First-principles data

## NiRhIr4 (space group P4/mmm), 193Ir Mössbauer spectrum
r²SCAN results
mean isomer shift against Ir metal: 0.33 mm/s